When InAlAsBi in Pmm2 is calculated with PBE+D3(BJ), the average volume per atom is 30.1 A^3/atom.
We ran PBE+D3(BJ) on indium gallium selenide (InGaSe2) in R3m ((0001) in-plane biaxial strain of -1%) and found that its average volume per atom is 26.3 A^3/atom.